Computed values

| Compound | Space group | System | Functional | Remark | Result |
|---|---|---|---|---|---|
| diamond cubic Si | Fd-3m | Ag on Si's site next to interstitial H, charge +1, spin 1/2, about C1 symmetry, nucleus: Si with 4 Si at 2.35 to 2.36 Å, 3.75 Å from the atom with the most spin | r²SCAN on HSE06 geometries | - | net unpaired spin inside the atomic Voronoi polyhedron 0.035 electrons |
| 3C-SiC | F-43m | vacancy of C, 3C polytype, charge +1, spin 1/2, about Cs symmetry, nucleus: Si with 3 C at 1.86 to 1.90 Å, 3.22 Å from the atom with the most spin, mean of 2 alike | HSE06 hybrid DFT | - | net unpaired spin inside the atomic Voronoi polyhedron 0.154 electrons; s-projected spin magnetization within the atom's PAW sphere 0.013 electrons; spin-up minus spin-down p occupation in the atom's PAW sphere 0.047 electrons; atomic d spin population ρ_d (PAW sphere) 0.007 electrons |
| monoclinic hafnium oxide | P2_1/c | lanthanum dopant on a hafnium site (La(Hf)), charge +1, spin 1, about C1 symmetry, nucleus: Hf with 7 O at 2.02 to 2.45 Å, 2.05 Å from the atom with the most spin | DD-PBE0 on HSE06 geometries | a lower, rearranged state exists | net unpaired spin inside the atomic Voronoi polyhedron -0.013 electrons |